Computed values

| Formula | Theory | Remark | VBM of CuCl relative to ZnSiAs2 [eV] | CBM of CuCl relative to ZnSiAs2 [eV] |
|---|---|---|---|---|
| F-43m CuCl(110) on an I-42d ZnSiAs2(110) substrate | HSE | this method missed its lab check | -0.51 | 0.15 |